We ran r2SCAN+rVV10 on Cd on the In site in InCuFe$_2$Se$_4$ (indium copper iron selenide) [I$\bar{4}$2m] (1 in 4) (remark: doubtful) and found that its net spin magnetic moment per cell is 0.002 Bohr magnetons and its max. atomic spin moment m$_s$ is 3.359 Bohr magnetons.
When a neutral O-site vacancy (site 2 of 4) in KLuW$_2$O$_8$ (potassium lutetium tungsten oxide) [C2/c] (24-atom cell) is calculated with SOGGA, the net spin magnetic moment per cell is 2 Bohr magnetons and the max. atomic spin moment m$_s$ is 1.132 Bohr magnetons.
When Cl on the S site (site 4 of 4) in Zn$_2$MgS$_2$Se [P3m1] (1 in 16) is calculated with PBEsol+D3(BJ) (remark: doubtful), the net spin magnetic moment per cell is 0.149 Bohr magnetons and the max. atomic spin moment m$_s$ is 0.007 Bohr magnetons.
We ran r2SCAN+rVV10 on Cu on the S site in SO$_3$ [P2$_1$/c] (1 in 8) and found that its net spin magnetic moment per cell is 3 Bohr magnetons and its max. atomic spin moment m$_s$ is 1.134 Bohr magnetons.
When Re substituting for Pb in galena (PbS) [Fm-3m] (1 in 16) is calculated with r²SCAN (remark: doubtful), the net spin magnetic moment per cell is 4.936 Bohr magnetons.
When Ta substituting for Zn in wurtzite ZnS [P63mc] (1 in 18) is calculated with PBEsol+SOC (remark: doubtful: the moment doesn't fit the electron count, so bands are partly filled on this k-mesh), the net spin magnetic moment per cell is 2.676 Bohr magnetons, the max. atomic spin moment m$_s$ is 1.382 Bohr magnetons and the highest atom-resolved orbital moment m$_L$ in absolute value is 0.271 Bohr magnetons.
We ran HSE06 on S on the Br site in cubic OsK$_2$Br$_6$ (16.7% S) (remark: doubtful: a missing or small moment may come from starting with too little spin, or none) and found that its net spin magnetic moment per cell is 1.002 Bohr magnetons and its max. atomic spin moment m$_s$ is 0.501 Bohr magnetons.
We ran LDA on Co substituting for Mg in wurtzite MgTe [P63mc] (1 in 24) and found that its net spin magnetic moment per cell is 3 Bohr magnetons and its max. atomic spin moment m$_s$ is 2.287 Bohr magnetons.
When Be$_8$PO$_7$ [Cm] (far pair) is calculated with LDA, the net spin magnetic moment per cell is 0.000 Bohr magnetons and the max. atomic spin moment m$_s$ is 0.000 Bohr magnetons.
When P on the Se site in MgAl$_2$Se$_4$ (magnesium aluminum selenide) [I$\bar{4}$2m] (1 in 20) is calculated with LDA, the net spin magnetic moment per cell is 0.998 Bohr magnetons and the max. atomic spin moment m$_s$ is 0.297 Bohr magnetons.
When a neutral H interstitial in BaSrAl4O8 [Imm2] (28-atom cell) is calculated with AM05, the net spin magnetic moment per cell is 0.958 Bohr magnetons and the max. atomic spin moment m$_s$ is 0.115 Bohr magnetons.
When Au substituting for Ti in tetragonal SrTiO3 [I4/mcm] (1 in 8) is calculated with LDA (remark: doubtful), the net spin magnetic moment per cell is 0.112 Bohr magnetons and the max. atomic spin moment m$_s$ is 0.045 Bohr magnetons.
When Ag on the Sn site in ilmenite SnCdO$_3$ (12.5% Ag) is calculated with r²SCAN, the net spin magnetic moment per cell is 1 Bohr magnetons and the max. atomic spin moment m$_s$ is 0.372 Bohr magnetons.
We ran r2SCAN+rVV10 on Fe substituting for Ag in chalcopyrite AgAlS2 [I-42d] (1 in 8) and found that its net spin magnetic moment per cell is 3 Bohr magnetons and its max. atomic spin moment m$_s$ is 2.740 Bohr magnetons.
We ran PBEsol on a neutral Ti-site vacancy in Ba$_2$TiFeO$_6$ (barium titanium iron oxide) [Fm$\bar{3}$m] (40-atom cell) (remark: doubtful: the cells may be in different spin or electronic states, so their differences needn't come from the stated change) and found that its net spin magnetic moment per cell is 11.43 Bohr magnetons and its max. atomic spin moment m$_s$ is 2.062 Bohr magnetons.
We ran PBEsol+SOC on Sc on the Fe site in alpha-FeBiO$_3$ (1 in 8) and found that its net spin magnetic moment per cell is 4.989 Bohr magnetons, its max. atomic spin moment m$_s$ is 3.742 Bohr magnetons and its highest atom-resolved orbital moment m$_L$ in absolute value is 0.026 Bohr magnetons.